DFT results

Mg2SiO4 (space group Fd-3m) by DD-RSH-CAM -> computed largest gap near EF 9.363 eV, computed ε(lowest unoccupied) − ε(highest occupied) 9.363 eV [observed: Mg2SiO4 (forsterite, Pnma): band gap 8.7 eV (300 K, normal-incidence specular reflectance)]
GeAsSe (space group C2/m), nanosheet, 5 layers by rVV10 -> ionisation energy 4.84 eV
La2AgCu (space group Pmn2_1), (100) face, 7.0 Å film by r²SCAN+SOC -> work function Φ 3.07 eV
SnSi3CGe3 (space group Pmm2), N on the C site (N_C), 1 in 4 by PBEsol -> near-Fermi-level density of states (DOS, window half-width ≈ 0.4 eV) 0.177 states/eV per atom